First-principles data

Calculations on Ba$_4$FeCuO$_4$F$_4$ (Cmmm) with r2SCAN meta-GGA yield a mean distance from Fe to its 4 nearest neighbours of 1.910 Å.